First-principles data

RbLuSe2 [R-3m], neutral Se vacancy, 28-atom cell, from the pure elements | GGA-PBE | formation enthalpy: 4.54 eV
Hf₂GaSb₃ [P-4m2], neutral Hf monovacancy, relative to the pure elements, supercell of 24 atoms | GGA-PBE (remark: doubtful: it includes the strain energy of another functional's geometry) | formation enthalpy: 2.97 eV